{"compound": "C13H9N7O8S2Zn", "space_group": "#15", "method": "r2SCAN+rVV10", "energy of formation [eV/atom]": -0.24}
{"compound": "Ta2IrGa3 intermetallic", "space_group": "#194", "method": "r2SCAN meta-GGA", "energy of formation [eV/atom]": -0.41}
{"compound": "ordered W0.25Mo0.75", "space_group": "#71", "method": "r2SCAN meta-GGA", "energy of formation [eV/atom]": 0.00}
{"compound": "Sc4HfAu5 intermetallic", "space_group": "#123", "method": "r2SCAN meta-GGA", "energy of formation [eV/atom]": -0.77}
{"compound": "TaMnSi (tantalum manganese silicide)", "space_group": "#62", "method": "r2SCAN meta-GGA", "energy of formation [eV/atom]": -0.58}
{"compound": "Zr2TiNi2Pd2As4", "space_group": "#6", "method": "r2SCAN meta-GGA", "energy of formation [eV/atom]": -0.84}
{"compound": "ScTi5 intermetallic", "space_group": "#15", "method": "r2SCAN meta-GGA", "energy of formation [eV/atom]": 0.07}
{"compound": "Eu2SnO4 (europium tin oxide)", "space_group": "#55", "method": "r2SCAN meta-GGA", "energy of formation [eV/atom]": -2.61}